First-principles data

Formula; Symmetry; Case; Functional; Remark; Result
InP (F-43m) with Mn on 3.12% of the In sites (6.1×10²⁰ cm⁻³); -; periodic array of neutral dopants, at the undoped r2SCAN+rVV10 lattice, site symmetry -43m, no spin-orbit coupling; TASK on r²SCAN geometries; not checked against measurements; "Fermi level below the valence band edge (undoped host with as many holes in rigid bands) 0.183 eV; density of states at the Fermi level (undoped host with as many holes in rigid bands) 5.1e+21 per eV per cm³"
HZO; Pc; O-site N paired with O-site N, polar orthorhombic phase, Hf and Zr in alternate (001) planes, charge +3, spin 1/2, on the O site with 2 Hf and 1 Zr at a mean 2.11 Å and the O site with 2 Hf and 2 Zr at a mean 2.19 Å, about C1 symmetry, nucleus: N with 1 N at 1.17 Å, 1 Hf at 2.21 Å and 1 Zr at 2.26 Å, part of the defect, 1.17 Å from the atom with the most spin; PBEsol on HSE06 geometries; -; "isotropic ¹⁴N hyperfine coupling a -1.75 MHz; axial ¹⁴N hyperfine coupling b (A∥ = a + 2b) 16.5 MHz; quadrupole coupling eQVzz/h of ¹⁴N 4.06 MHz; net spin on the atom (in its Voronoi cell) 0.297 electrons"